DFT results

PBEsol on HSE06 geometries run on wurtzite ZnO (space group P63mc), Cu on Zn's site next to N on O's site, charge -1, spin 1/2, about C3v symmetry, nucleus: Zn with 4 O at 1.95 to 1.98 Å, 3.25 Å from the atom with the most spin, mean of 3 alike finished: quadrupole coupling eQVzz/h of ⁶⁷Zn = -2.16 MHz, net spin on the atom (in its Voronoi cell) = 0.005 electrons